Computed values

PBE0-D3(BJ)/SMD//B3LYP-D4 gives the Al(OH)2(H2O)-NHAl(OH)2(H2O) + 2 HF reaction (aqueous, Al-N cleavage, AlN cluster model) (pathway with the new ligand coordinating to the metal first, 3 additional explicit waters, preformed etchant complex at 1 mol/L) (remark: this method missed its lab check; includes the metal's uptake of water; the metal may hold too few waters; forms with a further bridge, which can be much lower, were left out) a Gibbs energy of the reactant complex relative to the separated reactants (25 °C) of -34.0 kJ/mol, a Gibbs energy of the first transition state relative to the separated reactants (Al-F forms, 25 °C) of -12.0 kJ/mol, a Gibbs energy of the first intermediate relative to the separated reactants (with the bond whole and a new group other than water on the metal, 25 °C) of -68.3 kJ/mol and a Gibbs energy of the second transition state relative to the separated reactants (Al-F forms, 25 °C) of -29.5 kJ/mol.

LC-ωPBE-D3(BJ)/SMD//B3LYP-D4 predicts that the aqueous oxidation of the Ge-Si bond of GeH(SiH3)2-SiH3 (a cluster model of SiGe) by H2O2 with HCl (3 further explicit waters, etchant at 1 mol/L, its parts already together, one-step oxidation) (remark: this method missed its lab check) has a Gibbs energy of the reactant complex relative to the separated reactants (25 °C) of 28.8 kJ/mol, a Gibbs energy of the transition state relative to the separated reactants (Ge-O forms, Si-O forms, Ge-Si breaks, O-O breaks and 2 H transfers, 25 °C) of 159.2 kJ/mol and a Gibbs energy of the product complex relative to the separated reactants (25 °C) of -412.3 kJ/mol.

LC-ωPBE-D3(BJ)/SMD//B3LYP-D4 gives the aqueous cleavage of the Si-Ge bond of Si(OH)-Ge at a corner of a ten-atom cage cut from silicon and capped with H, as on a (111) face, with Si elsewhere (a cluster model of SiGe) by HF2⁻ (associative pathway, 3 additional explicit waters, etchant concentration 1 mol/L) (remark: this method missed its lab check) a Gibbs energy of the reactant complex relative to the separated reactants (25 °C) of 20.7 kJ/mol, a Gibbs energy of the first transition state relative to the separated reactants (Si-F forms, 25 °C) of 54.2 kJ/mol, a Gibbs energy of the first intermediate relative to the separated reactants (adduct, 25 °C) of 50.5 kJ/mol, a Gibbs energy of the second intermediate relative to the separated reactants (with the bond broken and a new group on the center, 25 °C) of 61.4 kJ/mol, a Gibbs energy of the third transition state relative to the separated reactants (H transfer, 25 °C) of 68.3 kJ/mol and a Gibbs energy of the product complex relative to the separated reactants (25 °C) of -26.4 kJ/mol.

ωB97M-V/C-PCM//B3LYP-D4 predicts that the aqueous oxidation of the Si-C bond of Si(OH)F2-CH3 (a cluster model of a low-k organosilicate) by H2SO5 (3 further explicit waters, etchant at 1 mol/L, its parts already together, multistep oxidation) (remark: this method missed its lab check) has a Gibbs energy of the reactant complex relative to the separated reactants (25 °C) of 16.9 kJ/mol, a Gibbs energy of the first transition state relative to the separated reactants (Si-O forms and 2 H transfers, 25 °C) of 59.9 kJ/mol, a Gibbs energy of the intermediate relative to the separated reactants (adduct, 25 °C) of 63.8 kJ/mol and a Gibbs energy of the product complex relative to the separated reactants (25 °C) of -317.1 kJ/mol.

ωB97M-V/C-PCM//B3LYP-D4 predicts that breaking of the silicon-oxygen (Si-O) bond of Si(CH2NH2)(OH)2-OSiH3, a cluster model of a low-k film or a silane monolayer, by HF in water (associative pathway, 3 additional explicit waters, etchant concentration 1 mol/L) (remark: this method missed its lab check) has a Gibbs energy of the reactant complex relative to the separated reactants (25 °C) of -30.5 kJ/mol, a Gibbs energy of the first transition state relative to the separated reactants (Si-F forms, 25 °C) of -1.9 kJ/mol, a Gibbs energy of the intermediate relative to the separated reactants (adduct, 25 °C) of -18.0 kJ/mol, a Gibbs energy of the second transition state relative to the separated reactants (Si-O breaks, 25 °C) of 16.9 kJ/mol and a Gibbs energy of the product complex relative to the separated reactants (25 °C) of -7.4 kJ/mol.

ωB97M-V/SMD//B3LYP-D4 gives hydrolytic scission of the Si–C bond of Si(OH)F2–CH3, a molecular model of low-k organosilicate glass, promoted by ethylenediamine (EDA) in water (associative pathway, 3 additional explicit waters, etchant concentration 1 mol/L) (remark: this method missed its lab check) a Gibbs energy of the reactant complex relative to the separated reactants (25 °C) of -1.4 kJ/mol, a Gibbs energy of the first transition state relative to the separated reactants (Si-O forms and 2 H transfers, 25 °C) of 36.1 kJ/mol, a Gibbs energy of the intermediate relative to the separated reactants (adduct, 25 °C) of -3.5 kJ/mol, a Gibbs energy of the second transition state relative to the separated reactants (Si-C breaks and H transfer, 25 °C) of 139.9 kJ/mol and a Gibbs energy of the product complex relative to the separated reactants (25 °C) of -84.9 kJ/mol.

ωB97M-V/SMD//B3LYP-D4 gives the aqueous cleavage of the Si-Si bond of SiF3-Si(OH)3 (a cluster model of silicon) by water (3 further explicit waters, in pure water, associative path) (remark: this method missed its lab check) a Gibbs energy of the reactant complex relative to the separated reactants (25 °C) of 1.9 kJ/mol, a Gibbs energy of the first transition state relative to the separated reactants (Si-O forms and 2 H transfers, 25 °C) of 40.9 kJ/mol, a Gibbs energy of the intermediate relative to the separated reactants (adduct, 25 °C) of 11.2 kJ/mol, a Gibbs energy of the second transition state relative to the separated reactants (Si-Si breaks and H transfer, 25 °C) of 88.1 kJ/mol and a Gibbs energy of the product complex relative to the separated reactants (25 °C) of -119.5 kJ/mol.

ωB97M-V/SMD//B3LYP-D4 predicts that the aqueous oxidation of the Si-C bond of Si(OSiH3)(OH)2-CH3 (a cluster model of a low-k organosilicate) by H2O2 (3 further explicit waters, etchant at 1 mol/L, multistep oxidation) (remark: this method missed its lab check) has a Gibbs energy of the reactant complex relative to the separated reactants (25 °C) of 19.8 kJ/mol, a Gibbs energy of the intermediate relative to the separated reactants (adduct, 25 °C) of 99.9 kJ/mol and a Gibbs energy of the product complex relative to the separated reactants (25 °C) of -318.0 kJ/mol.